Computed values

| crystal | symmetry | case | method | remark | result |
|---|---|---|---|---|---|
| HfSi | - | (100)-oriented film, ca. 14 Å thick, outermost hafnium exchanged for scandium | HSE06 | - | calculated E_g 0.00 eV |
| 2H-SiC | P63mc | B substituting for C, under +1.5% of biaxial strain in the (0001) plane, 1 in 18 | revTPSS | doubtful: it includes the strain energy of another functional's geometry | substitution energy E_sub 2.27 eV |
| (010) monoclinic TaVO5 surface | P2_1/m, No. 11 | 5.6 Å thick film | r2SCAN | - | specific surface energy 0.62 J/m^2 |
| PbBi | - | (001)-oriented film, ca. 13 Å thick, outermost lead exchanged for tin | PBE | - | calculated E_g 0.00 eV |
| hexagonal NbMoSe4 | P-6m2, No. 187 | indium substitutional on molybdenum (In_Mo), site fraction 1/4 | GFN1-xTB (tight binding) | doubtful: it relaxed to a cell whose proportions differ from the given one's by over 8% | density of states within about 0.4 eV of the Fermi energy 0.877 states/eV per atom |
| trigonal ordered Sn0.5Ge0.25Si0.25 | P3m1, No. 156 | - | LDA | - | stiffness matrix element C33 124.1 GPa; stiffness matrix element C44 25.58 GPa; polycrystalline Poisson's ratio ν (Hill average) 0.293; Vickers hardness (empirical model) 4.191 GPa |
| Ti3NbN4 | R-3m | W substituting for Nb, 1 in 4 | LDA | - | a 2.968 angstrom; lattice parameter c 29.53 angstrom; average distance from the dopant site to its 6 nearest neighbors 2.160 angstrom; ΔV/V (per-atom volumes) -0.361 % |
| tetragonal Fe2CoAl | P4/mmm, No. 123 | - | PBEsol | - | formation energy from the elements -0.13 eV per atom |